Simulation summary

T′-phase CuLa2O4 by r²SCAN, with independent particles -> k (film, λ = 193 nm) 0.97, n (film, λ = 193 nm) 2.35, thickness for OD 3 at 193 nm 107 nm
Cu6ScSi2 (No. 123) by r²SCAN, with independent particles -> k (film, λ = 193 nm) 1.99, n (film, λ = 193 nm) 1.42
Li3Pb (No. 225) by r²SCAN, with independent particles -> k (film, λ = 193 nm) 1.74, n (film, λ = 193 nm) 0.61
BiTb (No. 221) by r²SCAN, with independent particles -> k (film, λ = 193 nm) 1.80, n (film, λ = 193 nm) 1.04
MoRu2 (No. 63) by r²SCAN, with independent particles -> k (film, λ = 193 nm) 2.91, n (film, λ = 193 nm) 0.88, thickness for OD 3 at 193 nm 38 nm
B20 CoGe (No. 198) by r²SCAN, with independent particles -> k (film, λ = 193 nm) 3.10, n (film, λ = 193 nm) 2.09
CoTc2 (No. 63) by r²SCAN, with independent particles -> k (film, λ = 193 nm) 2.64, n (film, λ = 193 nm) 0.85, thickness for OD 3 at 193 nm 43 nm
A-site-ordered perovskite Cu3Mn4O12Tm by r²SCAN, with independent particles -> k (film, λ = 193 nm) 0.95, n (film, λ = 193 nm) 1.64
C14 Laves phase DyMg2 by r²SCAN, with independent particles -> k (film, λ = 193 nm) 1.80, n (film, λ = 193 nm) 0.50
AlCoGa4 (No. 140) by r²SCAN, with independent particles -> k (film, λ = 193 nm) 2.56, n (film, λ = 193 nm) 0.74
MnPt7 (Fm-3m) by r²SCAN, with independent particles -> k (film, λ = 193 nm) 1.38, n (film, λ = 193 nm) 1.41
pyrite-type P2Si by r²SCAN, with independent particles -> k (film, λ = 193 nm) 3.41, n (film, λ = 193 nm) 1.45
CaCu9Ga4 (No. 140) by r²SCAN, with independent particles -> k (film, λ = 193 nm) 1.74, n (film, λ = 193 nm) 1.13
Au4SbTl2 (No. 2) by r²SCAN, with independent particles -> k (film, λ = 193 nm) 1.62, n (film, λ = 193 nm) 1.13
MoTaW (No. 42) by r²SCAN, with independent particles -> k (film, λ = 193 nm) 3.27, n (film, λ = 193 nm) 1.48, thickness for OD 3 at 193 nm 32 nm
Bi2GeTe4 (No. 166) by r²SCAN+rVV10 with the gap of HSE06, with independent particles -> k (film, λ = 193 nm) 1.10, n (film, λ = 193 nm) 1.17
SbSc3Te3 (No. 214) by r²SCAN+rVV10, with independent particles -> k (film, λ = 193 nm) 1.61, n (film, λ = 193 nm) 1.63
Pb3GeS4 (Pmn21) by r²SCAN+rVV10 with the gap of HSE06, with independent particles -> k (film, λ = 193 nm) 2.00, n (film, λ = 193 nm) 1.14
Hf3PSe3 (No. 221) by r²SCAN+rVV10, with independent particles -> k (film, λ = 193 nm) 1.80, n (film, λ = 193 nm) 2.12